First-principles data

G0W0@ωB97X-D3(BJ)//ωB97X-D3(BJ) run on gaseous TiCl3(hmds), name: (bis(trimethylsilyl)amido)trichlorotitanium (remark: not checked against measurements) finished: vertical ionization energy from occupied level 7 (counted from the HOMO, degenerate levels as one) = 12.1 eV, vertical ionization energy from occupied level 8 (counted from the HOMO, degenerate levels as one) = 12.4 eV, vertical ionization energy from occupied level 9 (counted from the HOMO, degenerate levels as one) = 12.5 eV, vertical ionization energy from occupied level 10 (counted from the HOMO, degenerate levels as one) = 12.6 eV, vertical ionization energy from occupied level 11 (counted from the HOMO, degenerate levels as one) = 12.7 eV, vertical ionization energy from occupied level 12 (counted from the HOMO, degenerate levels as one) = 13.2 eV
LAK with a full core hole on r2SCAN geometries run on amorphous InZnO_x (In/Zn = 1/1), O atom (neighbours In at 2.05 Å (which has 5 O), Zn at 2.16 Å (5 O), In at 2.18 Å (6 O), In at 2.22 Å (6 O)), melt-quench model no. 6, without defects, 1 eV smearing, energy calibration from the experimental ZnO peak position (remark: such values missed their lab check; a learned potential made the glass) finished: photon energy at which the O K-edge absorption cross section first reaches 0.25 Mb = 531.47 eV, O K-edge XAS centroid (528–548 eV) = 538.33 eV, energy position of peak 1 of 4 in the O K-edge X-ray absorption near-edge structure = 533.4 eV, O K-edge photoabsorption peak location (no. 2 of 4) = 537.9 eV, oxygen K-edge NEXAFS peak position (3rd peak out of 4) = 541.0 eV, 4th peak energy in O K-XANES (of 4 peaks) = 546.3 eV
RPBE on rescaled r2SCAN geometries run on additional F atom in a-Ir45Ta55, single cell, highest saddle of the easiest percolating path, local environment Ta(2.03), Ta(2.12), Ta(2.15), Ta(2.40) Å, no ZPE (remark: not checked against measurements; a site's energy may be too low, if the glass itself settled; a most stable site has a host atom moved to another place, and a lower one may have been missed; for H in metallic glasses such barriers are mostly above the measured ones; a learned potential made the glass) finished: diffusivity activation energy (Ea) = 2.18 eV
r2SCAN+rVV10 run on shorted metal/ferroelectric/metal capacitor with a tetragonal BaTiO3 (001) film (space group P4mm) between a SrO-ended SrRuO3(001) bottom contact and an Al(001) top contact, 17 cation planes thick, ending in TiO2, cubic perovskite SrRuO3 and fcc Al strained to fit the film, abrupt single-domain model, polarized away from the top interface, reached by spontaneous reversal from the opposite polarity, planes counted from the interface that the polarization points away from (remark: not checked against measurements; an electrode reconstructed) finished: layer-averaged cation Bader charge (cation layer 13) = 2.28 e, layer-averaged cation Bader charge (cation layer 14) = 1.56 e, layer-averaged cation Bader charge (cation layer 15) = 2.29 e, layer-averaged cation Bader charge (cation layer 16) = 1.56 e, layer-averaged cation Bader charge (cation layer 17) = 2.27 e